PBEsol+DMFT run on PtNi5Ga2 (I4/mmm) finished: max. long-lived d moment (PM state) = 0.211 Bohr magnetons, maximum short-time (τ = 0) d-shell moment = 1.019 Bohr magnetons
PBEsol+DMFT run on ordered Mo0.25W0.75 (Fm-3m) finished: max. long-lived d moment (PM state) = 0.061 Bohr magnetons, maximum short-time (τ = 0) d-shell moment = 1.712 Bohr magnetons, ratio of the quasiparticle effective mass to the band mass = 1.026
PBEsol+DMFT run on MoWCrPdN (Pmmm) finished: max. long-lived d moment (PM state) = 0.863 Bohr magnetons, maximum short-time (τ = 0) d-shell moment = 2.209 Bohr magnetons, ratio of the quasiparticle effective mass to the band mass = 1.474
PBEsol+DMFT run on antiperovskite Ti3InN, Ca_In center, 1 in every 8 substituted finished: max. long-lived d moment (PM state) = 0.273 Bohr magnetons, maximum short-time (τ = 0) d-shell moment = 1.627 Bohr magnetons